{"compound": "Sr₃PbO₄", "space_group": "Pmn2₁", "method": "r2SCAN", "theoretical density [g/cc]": 6.35, "formation energy ΔEcp relative to the most competing phases [meV per atom]": 11, "cohesive energy per atom [eV/atom]": 4.98}
{"compound": "CuAgZn2", "space_group": "P4/mmm", "method": "r2SCAN", "theoretical density [g/cc]": 8.98, "formation energy ΔEcp relative to the most competing phases [meV per atom]": 24, "cohesive energy per atom [eV/atom]": 2.50, "electronic DOS g(EF) [per eV per atom]": 0.22}
{"compound": "AgTi2(PO4)3", "space_group": "R-3c", "method": "r2SCAN", "theoretical density [g/cc]": 3.49, "formation energy ΔEcp relative to the most competing phases [meV per atom]": -30, "cohesive energy per atom [eV/atom]": 5.72}
{"compound": "Sc₃GeTe₂", "space_group": "Immm", "method": "r2SCAN+rVV10", "theoretical density [g/cc]": 5.38, "formation energy ΔEcp relative to the most competing phases [meV per atom]": 18, "cohesive energy per atom [eV/atom]": 4.88, "electronic DOS g(EF) [per eV per atom]": 0.39}
{"compound": "Sr₄V₄O₁₁", "space_group": "R3̄m", "method": "r2SCAN", "theoretical density [g/cc]": 4.88, "formation energy ΔEcp relative to the most competing phases [meV per atom]": 18, "cohesive energy per atom [eV/atom]": 5.96}
{"compound": "HfV₂O₆", "space_group": "C2/m", "method": "r2SCAN+U", "theoretical density [g/cc]": 5.10, "formation energy ΔEcp relative to the most competing phases [meV per atom]": 57}
{"compound": "La₃Pt₂Cu", "space_group": "Pnma", "method": "r2SCAN", "theoretical density [g/cc]": 9.37, "formation energy ΔEcp relative to the most competing phases [meV per atom]": 30, "cohesive energy per atom [eV/atom]": 5.40, "electronic DOS g(EF) [per eV per atom]": 0.87}
{"compound": "Fe₂Cu₂Ga", "space_group": "R3̄m", "method": "r2SCAN", "theoretical density [g/cc]": 8.38, "formation energy ΔEcp relative to the most competing phases [meV per atom]": 104, "cohesive energy per atom [eV/atom]": 3.99, "electronic DOS g(EF) [per eV per atom]": 0.30}